Calculated properties

Task: estimate the r2SCAN meta-GGA result for gadolinium osmium silicide (GdOs2Si2) (I4/mmm).
Answer: elastic stiffness C11 290 GPa, elastic stiffness C12 106 GPa, elastic stiffness C13 124 GPa, elastic stiffness C33 251 GPa, elastic stiffness C44 91.9 GPa and elastic stiffness C66 119 GPa

Task: estimate the r2SCAN+rVV10 result for C15H10O2 (P-1).
Answer: mean C Bader volume 10.3 Å3, mean H Bader volume 6.7 Å3 and mean O Bader volume 16.4 Å3